DFT results

Formula  Case  Theory  Remark  Result
reaction Al(dmap)* → Al* + dmap* on Al-terminated NiAl(100)  dmap: 1-dimethylamino-2-propoxide  rev-vdW-DF2  this method puts whole depositions too far uphill  energy change of the surface reaction, each species adsorbed on its own -0.33 eV
bare Ru(10-10)  etch step XeF2(g) → F (on 1 Ru) + XeF (on 2 Ru) (XeF2 breaking its Xe-F bond), 0.92 nm² cell  rev-vdW-DF2//r2SCAN+rVV10  not checked against measurements; its electronic state is in doubt; r2SCAN+rVV10's magnetism here may be an artefact  E(product) − E(separated reactants) -2.82 eV
hydrogenated amorphous silicon, with 10% H (modelled as H12Si108)  reaction Si-Si + H2S → Si-SH + H-Si of one molecule with one Si-Si bond, at one 2.36 Å bond picked as typical, with the attacked Si bonded to 4 Si, and the leaving Si to 4 Si at angles of 88°, 102° and 111° to the bond  PBE0-D3(BJ) on r2SCAN+rVV10 geometries  the same calculation in r2SCAN+rVV10 missed its lab check on reaction energies; a learned potential made the glass; other bonds change too; some cells of the glass have a lower form  reaction energy ΔE referenced to the isolated molecule and the bare glass, negative if favorable 1.44 eV
NH3_ads → NH2_ads + H_ads on silicon-terminated Mo5Si3(110)  -  optB88-vdW//rev-vdW-DF2  not checked against measurements  energy change of the surface reaction, each species adsorbed on its own -0.87 eV